At the PET-MAD (a learned potential) level, a Σ9(221) grain boundary in Cu with C for its roomy atom and its tight atom taken out shows an average segregation energy per defect of -0.452 eV and an excess volume of 0.865 Å.

According to PET-MAD (a learned potential, grain ang: 18, relaxed ang: 12), a Σ5(310) copper grain boundary with co-segregated interstitial sulfur (site 1) and interstitial oxygen (site 3) has an average segregation energy per defect of -1.10 eV, a grain boundary energy per unit area of -0.804 J/m² and an excess volume of 1.37 Å.

At the PET-MAD (a learned potential) level, a (11-24) grain boundary in Ru with S for its roomy atom shows an average segregation energy per defect of -0.21 eV, a grain boundary energy per unit area of 1.59 J/m² and an excess volume of 0.850 Å.

At the PET-MAD (a learned potential, grain ang: 18, relaxed ang: 13) level, the C-doped Ru (10-11) grain boundary (dopant at interstitial position 1, cell enlarged 2-fold) shows an average segregation energy per defect of -0.451 eV, a grain boundary energy per unit area of 0.128 J/m² and an excess volume of 0.241 Å.

At the PET-MAD (a learned potential) level, a (10-15) GB in ruthenium missing its loosely packed atom shows an average segregation energy per defect of -0.306 eV, a grain boundary energy per unit area of 2.58 J/m² and an excess volume of 0.570 Å.

At the r²SCAN level, a Σ13(510) grain boundary in Ir, second form, with Cl in hole 1 and Cl for its roomy atom shows an average segregation energy per defect of -3.95 eV, an excess volume of 1.32 Å and an area-specific resistance (ASR) of 0.7958 fΩ m².

According to PET-MAD (a learned potential), a Σ17(530) grain boundary in Mo with B in hole 1 has an average segregation energy per defect of -2.74 eV, a grain boundary energy per unit area of 0.271 J/m² and an excess volume of 0.295 Å.

According to PET-MAD (a learned potential), a Σ13(320) grain boundary in Ir with its roomy atom taken out has an average segregation energy per defect of 0.189 eV, a grain boundary energy per unit area of 2.81 J/m² and an excess volume of 0.946 Å.

At the PET-MAD (a learned potential, grain ang: 16, relaxed ang: 12) level, a Σ19(331) grain boundary in Rh with H in hole 2 and Cl for its roomy atom shows an average segregation energy per defect of -1.14 eV and an excess volume of 1.34 Å.

At the PET-MAD (a learned potential, grain ang: 18, relaxed ang: 13) level, a 3-fold supercell of the Σ27(115) boundary in copper containing a tight-site monovacancy shows an average segregation energy per defect of -0.432 eV, a grain boundary energy per unit area of 1.02 J/m² and an excess volume of 0.248 Å.

According to PET-MAD (a learned potential), a Σ3(112) grain boundary in Mo with O in hole 1 and S for its roomy atom and S for its tight atom, in a 5-fold cell has an average segregation energy per defect of -1.08 eV, a grain boundary energy per unit area of -0.254 J/m² and an excess volume of 0.643 Å.

According to PET-MAD (a learned potential), a Σ3 (110) twist grain boundary in Mo with O at interstitial site 1 has an average segregation energy per defect of -1.91 eV, a grain boundary energy per unit area of -0.798 J/m² and an excess volume of 0.291 Å.

According to r2SCAN (on a learned potential's structure, coarse mesh), W Σ11(332) GB + O_i (site 3) + H_W (loose site) has an average segregation energy per defect of -1.41 eV and a grain boundary energy per unit area of 0.646 J/m².

At the r²SCAN level, a Σ19(116) grain boundary in Cu with O in hole 2 and C in hole 3 and S for its roomy atom shows an average segregation energy per defect of -0.478 eV, a grain boundary energy per unit area of 0.221 J/m², an excess volume of 0.975 Å and an area-specific resistance (ASR) of 0.8214 fΩ m².

At the PET-MAD (a learned potential) level, the Cu Σ17(223) GB with Si interstitials at both site 1 and site 2 shows an average segregation energy per defect of -0.0293 eV, a grain boundary energy per unit area of 0.677 J/m² and an excess volume of 1.02 Å.

At the PET-MAD (a learned potential) level, the Ir Σ3(112) GB with interstitial O at site 1 shows an average segregation energy per defect of -1.57 eV and an excess volume of 0.564 Å.